| compound | system | method | remark | result |
|---|---|---|---|---|
| gas-phase ion-pair formation e⁻ + SiMe(NH2) → Si(NH2)⁺ + CH3⁻ + e⁻ | - | CCSD(T)//ωB97X-D3(BJ) | not checked against measurements | thermochemical onset at 0 K 9.86 eV |
| pristine cobalt (0001) substrate | C atom (in C7H10Pt; bonded to H, 2 C and Pt) of reacted Pt(MeCp)Me3 (split into C7H10Pt (on Co) and 2 × CH3 (on Co)), θ = 1.19 nm⁻² | r²SCAN+rVV10 | other products may be lower | interatomic distance between bonded C and H atoms 1.09 Å; shortest C-C bond distance 1.43 Å; upper end of the C–C bond-length range 1.48 Å; interatomic distance between bonded C and Pt atoms 2.20 Å; height along the surface normal, measured from the adsorbate-free slab's topmost heavy atom 2.7 Å |
| 3C-SiC | Fe$_{\mathrm{Si}}$ center, chemical potentials referenced to the elemental phases | r²SCAN with HSE06 band edges | not checked against measurements | E$_{form}$ (E$_F$ at midgap) 3.76 eV; most stable charge state with the Fermi level at midgap 0.00 e |
| Langmuir–Hinshelwood step cyclo[C(CC)CHCHCCHCH](a) + O(a) → cyclo[C(CC)CCHCCHCH](a) + OH(a) over Ru(10$\bar{1}$1) | - | rev-vdW-DF2 | this method missed its lab check | barrier height from the separately adsorbed reactants 1.82 eV |